Calculated properties

Crystal	Space group	Theory	Result	experiment
RbCuHf2Te5	No. 11	r²SCAN	calculated min. direct gap 0.19 eV	-
MgC2	No. 15	HSE	calculated min. direct gap 4.81 eV	-
cubic ScF3	-	HSE	calculated min. direct gap 9.31 eV	-
Li9GeAsS	No. 44	HSE	calculated min. direct gap 0.49 eV; density ρ 2.37 g/cm3; ΔE vs. competing phases 56 meV atom⁻¹	-
K2B6H6	No. 225	r²SCAN	calculated min. direct gap 5.32 eV	-
KAgAc2Se4	No. 166	r²SCAN	calculated min. direct gap 2.20 eV	-
Sb2S3	No. 34	HSE	calculated min. direct gap 2.06 eV	Sb2S3 (Pnma): smallest direct gap = 1.72 eV (single crystal, direct, optical absorption)
RbAu3S2	No. 194	HSE	calculated min. direct gap 1.69 eV	-
LiMnAs	No. 129	HSE	calculated min. direct gap 1.92 eV	-
KLiO2	No. 5	r²SCAN	calculated min. direct gap 2.61 eV	-
Na7Mn2Cl9F2	No. 71	r2SCAN+U	calculated min. direct gap 3.09 eV	-
CsAgO	No. 139	HSE	calculated min. direct gap 2.75 eV	-